Computed values

Task: estimate the PET-OMat-S (machine-learned potential) result for hexagonal C2SSbZr4 [P-6m2].
Answer: softest optical mode frequency at q = 0 (negative if unstable) 84.20 cm-1

Task: estimate the MS0 result for trigonal AlCoIr2 [P3m1].
Answer: net spin moment 0.43 μ_B/atom

Task: estimate the HSE06 result for the trigonal Mg2Pd2Sc(0001) surface [P-3m1] (film thickness 11.0 Å) (remark: doubtful).
Answer: E_vac − EF 3.40 eV

Q: What does MS-B86bl give for a (110)-oriented film of Al4BaGa2 (about 9 Å thick, orientation given in the ordered crystal's axes, with indium in place of the outermost gallium)?
A: The E_vac − EF is 3.77 eV.